DFT results

Calculations on aluminum orthotantalate in Cmmm with PBE yield an average electron effective mass of 0.84 m_0.

Calculations on PbTi$_{2}$GeO$_{6}$ in P4mm with r²SCAN yield an average electron effective mass of 1.10 m_0.

With PBE, we obtain for TaIrO4 in P21/c (remark: doubtful: the gap is so narrow that the bands may be inverted) an average electron effective mass of 0.96 m_0.

Calculations on SnSi$_{5}$C$_{6}$ in P3m1 (at 4.5 GPa) with PW91 yield an average electron effective mass of 0.42 m_0.

With PBEsol, we obtain for α-quartz silicon(IV) oxide in P3$_{2}$21 (biaxial ε$_{∥}$ = +2.4%, (0001) plane) an average electron effective mass of 0.51 m_0. Measurements on SiO2 (amorphous) find an electron mass of 0.5 m_e (film, tunnelling effective mass, thermally grown thin oxide, Fowler-Nordheim tunnelling).

With PBE, we obtain for WMoO6 in Amm2 an average electron effective mass of 0.48 m_0.

Calculations on Sc$_{2}$BN$_{3}$ in P3m1 with WC yield an average electron effective mass of 0.29 m_0.

Calculations on Tl$_{2}$Y$_{2}$S$_{3}$O in Pm (+2% equibiaxial strain in (001), other strain components zero) with PBEsol (remark: doubtful) yield an average electron effective mass of 0.67 m_0.

With AM05, we obtain for Ag$_{2}$LiScCl$_{6}$ in Fm-3m (at 4.5 GPa) an average electron effective mass of 0.33 m_0.

Calculations on Mg$_{5}$STe$_{4}$ in R3m with LDA yield an average electron effective mass of 0.23 m_0.

Calculations on Ga$_{3}$AlAs$_{4}$ in P3m1 (at 2 GPa) with LDA yield an average electron effective mass of 0.08 m_0.

Calculations on HfGeSi2O8 in I-4m2 with PBE yield an average electron effective mass of 0.38 m_0.